cubic HfCo2Ga in Fm-3m, #225, -2% axial strain in the [111] direction
functional: MACE-MPA-0 (machine-learned potential)
remark: without LO-TO splitting
ω_max(Γ): 222 cm⁻¹